Compound	Space group	System	Theory	Remark	Result
NdBi₂O₄Br	P4/mmm	at a temperature of 600 K	DFT (r2SCAN)	-	frequency below which phonons contribute 50% of κL 53 1/cm; frequency below which phonons contribute 90% of κL 303 1/cm
Sr₂Sb₂O₅	Pnma	-	DFT (r2SCAN)	-	root mean square displacement (RMSD) of Sr along the crystallographic a axis at 298 K 0.110 angstrom; RMS atomic displacement (Sr, b axis, 298 K) 0.085 angstrom; rms displacement of Sr along c at 298 K 0.087 angstrom; root mean square displacement (RMSD) of Sb along the crystallographic a axis at 298 K 0.095 angstrom; RMS atomic displacement (Sb, b axis, 298 K) 0.091 angstrom; rms displacement of Sb along c at 298 K 0.087 angstrom
Sr₃Zr₂O₇	I4/mmm	-	DFT (r2SCAN)	-	average volume per atom 14.9 Å3/atom
AgZnPdF6	C2/c	-	DFT (r2SCAN)	-	Ag-projected mean phonon frequency 93 1/cm; Zn-projected mean phonon frequency 177 1/cm; Pd-projected mean phonon frequency 212 1/cm; F-projected mean phonon frequency 270 1/cm
BN	P-6m2	electrons	HSE06 + spin-orbit coupling	-	thermoelectric power at 300 K and a carrier density of 1e+18 cm⁻³ -657 uV/K; thermoelectric power at 300 K and a carrier density of 1e+19 cm⁻³ -459 uV/K; thermoelectric power at 300 K and a carrier density of 1e+20 cm⁻³ -263 uV/K; thermoelectric power at 300 K and a carrier density of 1e+21 cm⁻³ -94 uV/K
BiSiTe3	R-3	holes	HSE06 + spin-orbit coupling	-	peak relaxation-time-normalized power factor at 300 K 5.0 ×10¹⁰ W/(m K² s); peak relaxation-time-normalized power factor at 600 K 16 ×10¹⁰ W/(m K² s); peak relaxation-time-normalized power factor at 900 K 27 ×10¹⁰ W/(m K² s)
Ca3CoRhO6	P-1	-	r2SCAN+U	-	pressure derivative of the highest mode frequency 4.7 cm-1/GPa; mode Grüneisen parameter γ(ω_max) 0.89; minimum Grüneisen coefficient of vibrational modes with wavenumbers of at least 50 cm-1 0.23; B 126 GPa
Zn₂TeS	Cm	-	r2SCAN + spin-orbit coupling	-	σ/τ (undoped, 900 K) 0.00038 ×10¹⁸ per Ω m s
Ti₂V₂O₇	P1	-	hybrid DFT (HSE06)	-	ε∞ 4.93; optical index n 2.22; birefringence Δn 0.465; reflectance in the transparent region below the gap 0.144; electronic polarizability αe 18.0 Å³ per formula unit
chalcopyrite GaAlAs₂	-	-	DFT (r2SCAN)	-	phonon-induced slope of Eg(T) at 300 K without thermal expansion -0.39 meV/K; electron-phonon zero-point renormalization of the band gap (fixed lattice) -65 meV; vibrational correction to the static bandgap at 300 K without lattice expansion -146 meV
Gd11Y5O24	C2	-	DFT (r2SCAN)	-	average on-site force constant of Gd 243 N/m; average on-site force constant of Y 225 N/m; average on-site force constant of O 153 N/m
AgInTe2	I-42d	holes	r2SCAN + spin-orbit coupling	The undoped crystal's own electrons and holes change the coefficient by 10 μV/K or more up to 10¹⁸ per cm³ at 600 K and up to 10¹⁹ at 900 K, and the second set's often at heavier doping and lower temperature too. Those values, of which some even have their sign reversed, hang on the gap, and on giving electrons and holes the same relaxation time. r2SCAN usually makes a gap too narrow. HSE06 gives these bands a gap of 0.79 eV	peak relaxation-time-normalized power factor at 300 K 5.1 ×10¹⁰ W/(m K² s); peak relaxation-time-normalized power factor at 600 K 15 ×10¹⁰ W/(m K² s); peak relaxation-time-normalized power factor at 900 K 29 ×10¹⁰ W/(m K² s)
PaAs₂	P4/nmm	-	DFT (r2SCAN)	-	dNN(As–As) 2.83 angstrom; Pa–As nearest-neighbor distance 2.91 angstrom
iodosodalite (Na₄Al₃Si₃O₁₂I)	-	-	DFT (r2SCAN)	-	Na-projected mean phonon frequency 173 1/cm; Al-projected mean phonon frequency 499 1/cm; Si-projected mean phonon frequency 604 1/cm; O-projected mean phonon frequency 509 1/cm; I-projected mean phonon frequency 52 1/cm
SrAl₂Te₄	I422	-	r2SCAN+rVV10	without LO-TO splitting	highest Γ-point phonon frequency 354 1/cm
MgSi₂₃	Pm3̄n	at a temperature of 600 K	DFT (r2SCAN)	-	frequency below which phonons contribute 50% of κL 65 1/cm; frequency below which phonons contribute 90% of κL 240 1/cm